First-principles data

1. Pca2_1 HfO2 (001) slab in vacuum (8 cation layers), polarization along c, 1 OH⁻ adsorbed on the positive surface and 1 H⁺ on the negative surface per 26 Å² cell: HSE06 on r2SCAN+rVV10 geometries (remark: not checked against measurements; sensitive to the arrangement of H) vacuum level offset ΔE_vac (positive polar face minus negative polar face) 0.41 eV
2. CsCl-type CuPd, at the r2SCAN equilibrium geometry: r2SCAN + Boltzmann transport with a constant relaxation time (remark: this method missed its lab check on Hall coefficients for a constant mean free path; the mean Hall coefficient's sign depends on the scattering that is assumed) ordinary Hall coefficient R0 in the weak-field limit at 295 K (negative for electron-like carriers) -0.964 ×10⁻¹⁰ m³/C
3. InGaZnO4 (amorphous, low density, 5.53 g/cm³), Ga atom (bonded to 4 O; 3.41 Å from the defect) at interstitial H (charge +1; as a hydroxyl; nearest metals Zn at 2.5 Å, Ga at 2.7 Å, In at 2.8 Å, Zn at 2.9 Å and Zn at 3.0 Å): LAK on r2SCAN geometries (remark: such values missed their lab check; a learned potential made the glass) gallium-71 quadrupolar coupling C_Q -27.9 MHz
4. HF* + O* → OH* + F* on Ru(0001): r2SCAN+rVV10//rev-vdW-DF2 (remark: not checked against measurements) energy change of the surface reaction, each species adsorbed on its own -0.14 eV
5. wurtzite zinc monoxide, iron dopant on a zinc site, charge +1, spin 5/2, about C3v symmetry, nucleus: Fe with 4 O at 1.89 to 1.90 Å, part of the defect and with the most spin: HSE06 (remark: transition-metal guests' couplings missed their lab check; the orbital term is left out, and may be large) ⁵⁷Fe hyperfine principal value of smallest magnitude -18.9 MHz, ⁵⁷Fe hyperfine principal value of intermediate magnitude -19.0 MHz, largest-magnitude principal value of the ⁵⁷Fe hyperfine tensor -19.0 MHz, core-polarization contribution to the ⁵⁷Fe isotropic hyperfine coupling constant -28.4 MHz
6. rutile TiO2 with 1 Ti replaced by Zr in a supercell of 8 formula units, (001)-oriented film under -2% biaxial strain, space group C2: LDA (remark: not checked against measurements) strain energy relative to the unstrained cell 29.2 meV per formula unit, mean of the two in-plane principal stresses (tension taken as positive) -7.5 GPa
7. Al(NMe2)3 adsorbed on hydroxylated monoclinic ZrO2(-111), with 4.5 bridging OH per nm², not dissociated, surface concentration 0.75E14 cm-2: ωB97M-V//r2SCAN+rVV10 (remark: not checked against measurements; counts from the monomer, though the vapour can be largely dimers; a bond of the surface opens) adsorption energy E_ads (negative = exothermic) -3.58 eV
8. hcp Ru(0001) / 6 atomic planes of O-terminated rutile RuO2(100) / hcp Ru(0001) junction, bottom-up, matched 12:5:12 in-plane cells, ≤ 3% lattice strain, aligned close-packed directions: PBEsol + Landauer transport (remark: the same calculation in r2SCAN missed its lab check on sharp joins of pure metals; an idealized interface; a layer is distorted or partly rebuilt) specific resistance (resistance × area) 1.78 fΩ m², mean electron reflection probability 75.1 %, Landauer conductance divided by cross-sectional area 0.4228 ×10¹⁵ S/m²
9. In-Ga-Zn oxide (amorphous, 2:1:2 metal atomic ratio), O atom (neighbours In at 2.05 Å (which has 6 O), In at 2.14 Å (5 O), In at 2.17 Å (4 O); 2.58 Å from the defect) at an O vacancy holding two H (charge 0; as two H on metals; the missing O was bonded to 2 In and 2 Zn; nearest metals In at 2.2 Å, In at 2.2 Å, Zn at 2.6 Å, Zn at 3.1 Å and In at 3.7 Å): HSE06 ΔSCF on r2SCAN geometries (remark: not checked against measurements; a learned potential made the glass) O 1s BE shift vs. mean O BE of the defect-free film -0.79 eV
10. the asymmetric 46.4° grain boundary (12 -11 5)/(16 -3 -5) (Σ29) in bcc Mo: r²SCAN circumradius of the largest empty Delaunay sphere through the nuclei 2.16 Å
11. reaction CH3CH* → CH2CH* + H* on Si-terminated ZrSi2(021) (axes c < a < b): optB88-vdW//rev-vdW-DF2 (remark: the same calculation in rev-vdW-DF2 missed its lab check) Ea from the adsorbed reactant 0.55 eV
12. the gas-phase dissociative electron attachment e⁻ + CuCp(PF3) → Cu(PF3) + Cp⁻: PBE0-D3(BJ)//ωB97X-D3(BJ) (remark: not checked against measurements) thermodynamic threshold energy at 0 K 2.02 eV
13. rearranged OH-terminated amorphous Al2O3 after adsorption of 0.9 HCl/nm², reaction HCl(g) → HCl(surface, split or whole), in-plane supercell area: 1.11 nm2: HSE06//r2SCAN+rVV10 (remark: not checked against measurements; a rebuilt layer, which a real surface needn't reach; one patch of a glass that a learned potential made) mean energy of reaction for building up this coverage from zero -1.02 eV
14. Ta in place of Hf paired with N in place of O at the 180° domain wall on (010) in polar orthorhombic (Pca21) HfO2, opposite sign of tetragonal distortion in the two domains, no polar-layer offset, local Pbca structure, defect of charge 0 at fractional coordinates (0, 0, 0) and (0.25, -0.25, -0.25) of the paraelectric parent, 3-coordinated oxygen site, wall area 53 Å² per defect: PBEsol on r2SCAN+rVV10 geometries (remark: not checked against measurements) binding energy between defect and domain wall, Eb > 0 for attraction -0.004 eV, absolute energy difference between the two domains 0.392 eV
15. missing O atom near the interface of SiO2 with 4H-SiC(11-20), distance to interface 2 = 1.7 Å, in a-SiO2, Si coordination number 2: HSE06 (remark: one site in one model; one charge is only metastable; the carrier is trapped on other atoms nearby; the defect moves or rebonds away from this site; this method missed its lab check) position of the -1/-2 charge transition level relative to the valence-band maximum of 4H-SiC 3.73 eV, (-1/-2) level below EC of 4H-SiC -0.60 eV, ε(-1/-2) − E_VBM, a-SiO2 5.88 eV, (-1/-2) charge transition level below the CBM of amorphous SiO2 1.60 eV
16. gas-phase reaction WO2I → WO2 + I: PBE0-D3(BJ) (remark: not checked against measurements) enthalpy of reaction at 298 K 336.7 kJ mol⁻¹, entropy of reaction at 298 K and 1 bar 107 J/(mol K)
17. the gas-phase dissociative electron attachment e⁻ + IrClBr2 → IrClBr + Br⁻: B2GP-PLYP-D3(BJ)//ωB97X-D3(BJ) (remark: not checked against measurements) thermodynamic threshold energy at 0 K -1.09 eV
18. PbCa (P4/mmm), at the r2SCAN equilibrium geometry: r2SCAN with spin–orbit coupling (remark: the lattice has imaginary phonons at 295 K in one or more functionals) ballistic conductance per unit area across the (001) plane 0.188 ×10¹⁵ S/m², ballistic conductance per unit area across the (100) plane 0.451 ×10¹⁵ S/m², ballistic conductance per unit area across the (110) plane 0.534 ×10¹⁵ S/m², ballistic conductance per unit area across the (101) plane 0.402 ×10¹⁵ S/m², ballistic conductance per unit area across the (111) plane 0.498 ×10¹⁵ S/m²
19. AlBr2 adsorbed on Al-terminated Al3Ti(110): rev-vdW-DF2 (remark: this method missed its lab check) formation energy (reference species: Al(s), HBr(g), H2(g)) -3.60 eV
20. 3C-gallium monophosphide, chlorine dopant on a phosphorus site: r2SCAN with HSE06 band edges (remark: a charge may not be stable; such peaks were too low in GaN) emission peak energy for radiative hole capture in charge state +1 1.33 eV
21. gaseous MgFCl⁻, doublet, anion of: chlorofluoromagnesium: ωB97X-D3(BJ) zero-point energy correction 0.069 eV
22. Ni13Lu4C4 (Cmmm), structure optimized with r2SCAN, axes chosen so that b > a > c: r2SCAN + Boltzmann transport with a constant mean free path (remark: not checked against measurements) three-axis average of the transverse orbital MR at a field-mean free path product of 100 T nm 4.0 %, three-axis average of the transverse orbital MR at a field-mean free path product of 1000 T nm 72 %, orbital Δρ/ρ (B ∥ I, three-axis average, Bℓ = 100 T nm) 1.5 %, orbital Δρ/ρ (B ∥ I, three-axis average, Bℓ = 1000 T nm) 22 %
23. gaseous SiH2(SiMe3), name: dihydrido(trimethylsilyl)silicon: PBE0-D3(BJ)//ωB97X-D3(BJ) (remark: not checked against measurements) vertical ionisation energy (VIE) 7.76 eV, vertical electron affinity (VEA) 0.85 eV, adiabatic EA 1.46 eV, vertical detachment energy of the anion 2.08 eV
24. HfSn (P213), r2SCAN structure: r2SCAN + Boltzmann transport with a constant relaxation time (remark: this method missed its lab check on Hall coefficients for a constant mean free path; the lattice has imaginary phonons at 295 K in one or more functionals) ordinary Hall coefficient R0 in the weak-field limit at 295 K (negative for electron-like carriers) 1.26 ×10⁻¹⁰ m³/C